When KLiSnF6 in P-31c is calculated with r2SCAN, the mean Bader charge (K) is 0.92 e, the mean Bader charge (Li) is 0.92 e, the mean Bader charge (Sn) is 2.82 e and the mean Bader charge (F) is -0.78 e. We ran r2SCAN+rVV10 on NaYGe2Br8 in P-1 and found that its mean Bader charge (Na) is 0.87 e, its mean Bader charge (Y) is 2.09 e, its mean Bader charge (Ge) is 1.04 e and its mean Bader charge (Br) is -0.63 e.